Calculated properties

FeNiO2 (C2/m) | PBEsol | net spin moment 0.00 μ_B/atom
HfCoNiSi2 (I-4m2), -1.5% isotropic strain within the (100) plane | PBE | net spin moment 0.16 μ_B/atom
Fe12Ni11C6 (Fm-3m) | PBE | net spin moment 0.89 μ_B/atom
TiZn2 (P63/mmc), uniaxially strained by -1.5% along [11-20] | revPBE | net spin moment 0.42 μ_B/atom
VTe2, 2D slab | PBEsol | net spin moment 0.31 μ_B/atom
MoVP2I2 (P-6m2) | r2SCAN (remark: doubtful) | net spin moment 0.50 μ_B/atom
B2 CoHf (Pm-3m) | RPBE | net spin moment 0.45 μ_B/atom
LiFe6Ga4 (R-3m) | PBE | net spin moment 1.08 μ_B/atom
BaMnSb2 (I4/mmm) | PBE+U | net spin moment 0.00 μ_B/atom
SrMnBi2 (I-4m2) | PBE | net spin moment 0.00 μ_B/atom
Cu4CoO3 (Ima2) | PBE+U | net spin moment 0.38 μ_B/atom
Mn2CoNi (P4/mmm) | LDA | net spin moment 2.11 μ_B/atom
MgNiO2 (C2/m) | PBE (remark: doubtful) | net spin moment 0.17 μ_B/atom
Fe2Se3O9 (P63/m) | r2SCAN | net spin moment 0.00 μ_B/atom
CdFeZnF6 (Cc) | PBE+U | net spin moment 0.44 μ_B/atom
Ba3MnIrO6 (R-3c) | r2SCAN | net spin moment 0.36 μ_B/atom